{"compound": "amorphous In-Ga-Zn-O (In:Ga:Zn = 3:1:2)", "system": "O atom (bonded to 3 In and 1 Zn; 2.91 Å from the defect) at an O vacancy holding one H (charge +1; as H on metal; the missing O was bonded to 3 In and 1 Ga; nearest metals Ga at 1.9 Å, In at 2.2 Å, In at 2.3 Å, In at 2.7 Å and Zn at 3.0 Å)", "method": "LAK on r2SCAN geometries", "remark": "such values missed their lab check; a learned potential made the glass", "quadrupole coupling C_Q of ¹⁷O [MHz]": -2.34}